DFT-HSE06 predicts that O vacancy in the vicinity of the a-HfO₂/a-La₂O₃ interface (interface 2, depth 0.4 Å into a-HfO₂, CN(Hf) = 3, CN(La) = 1) (remark: one site in one model; shallow levels aren't counted; a lower structure may be missing) has a stable charge with the Fermi level at the VBM of amorphous La2O3 of 2 e and a stable charge with the Fermi level at the CBM of amorphous La2O3 of -2 e.